DFT results

With r2SCAN on HSE06 geometries, we obtain for the (Mg_Al–Si_Al) defect complex in AlN (aluminum nitride) (charge +1, spin 1/2, about C1 symmetry, nucleus: Al with 4 N at 1.86 to 1.91 Å, 1.91 Å from the atom with the most spin) (remark: the isotropic part lacks core polarization) an isotropic ²⁷Al hyperfine coupling a of -22.7 MHz and an axial ²⁷Al hyperfine coupling b (A∥ = a + 2b) of 0.67 MHz. Calculations on the (La_Al–La_Al) defect complex in corundum (Al2O3) (charge -1, spin 1/2, about C1 symmetry, nucleus: Al with 6 O at 1.79 to 2.08 Å, 2.98 Å from the atom with the most spin) with PBEsol on HSE06 geometries (remark: the isotropic part lacks core polarization) yield an isotropic ²⁷Al hyperfine coupling a of 54.9 MHz and an axial ²⁷Al hyperfine coupling b (A∥ = a + 2b) of 2.88 MHz.